compound, space group, system, method, remark, result
CrF2O8P2V, P-1, "neutral O vacancy (site 1 of 4), 28-atom cell", r2SCAN, -, net spin moment of the cell 8 μB; largest spin moment on one atom 2.811 μB
beta-BeO, -, "Pt on the Be site, 1 in 32", r2SCAN, -, net spin moment of the cell 2 μB; largest spin moment on one atom 1.075 μB
Al3As7Ga4, C2, "neutral Ga vacancy (site 1 of 2), 28-atom cell", PBEsol, "doubtful: the moment doesn't fit the electron count, so bands are partly filled on this k-mesh", net spin moment of the cell 0.544 μB; largest spin moment on one atom 0.072 μB
3R β-CCuNS, R3m, "Ge on the Cu site, 1 in 16", PBEsol, -, net spin moment of the cell 1 μB; largest spin moment on one atom 0.095 μB
Na3Tl2Br5, C2/m, "neutral Br vacancy (6-fold site), 30-atom cell", r2SCAN+rVV10, -, net spin moment of the cell 1 μB; largest spin moment on one atom 0.129 μB
Au5Co3CuIn6, Cm, close pair, HISS, doubtful, net spin moment of the cell 11.86 μB
ordered SnGe1.5Si0.5N4, R3m, "neutral Ge vacancy, 28-atom cell", WC, -, net spin moment of the cell 4 μB; largest spin moment on one atom 0.499 μB
Bi4Sb2Se3Te6, P3m1, "neutral Bi vacancy (site 1 of 4), 45-atom cell", DD-RSH-CAM, doubtful, net spin moment of the cell 0.500 μB; largest spin moment on one atom 0.230 μB
Ba2LaO6Ta, R-3, "Ca on the La site, 1 in 4", PBEsol, -, net spin moment of the cell 1 μB; largest spin moment on one atom 0.067 μB
delafossite CuGaO2, -, "Mn on the Cu site, 7.69% Mn", LDA, -, net spin moment of the cell 4.077 μB; largest spin moment on one atom 4.138 μB
FeGa3, P42/mnm, "Ir on the Fe site, 1 in 8", r2SCAN+rVV10, doubtful, net spin moment of the cell 1 μB; largest spin moment on one atom 0.888 μB
K2P3, Fmmm, "neutral interstitial P, 30-atom cell", r2SCAN, -, net spin moment of the cell 1 μB; largest spin moment on one atom 0.133 μB
stannite Cu2GeSe4Zn, I-42m, "Fe on the Zn site, 1 in 4", PBEsol+SOC, -, "net spin moment of the cell 3.951 μB; largest spin moment on one atom 3.104 μB; largest orbital moment on one atom, in size 0.063 μB"
hexagonal CrSi2, -, "Au on the Cr site, 1 in 9", optB86b-vdW, -, net spin moment of the cell 0.975 μB; largest spin moment on one atom 0.351 μB
ordered Mg0.5Hg0.5S, I-42d, "neutral Mg vacancy, 40-atom cell", r2SCAN, -, net spin moment of the cell 1.953 μB; largest spin moment on one atom 0.230 μB
CLa4Ni3O7, Immm, far pair, PBEsol, doubtful, net spin moment of the cell 0.519 μB; interaction energy of the pair (negative for attraction) 0.581 eV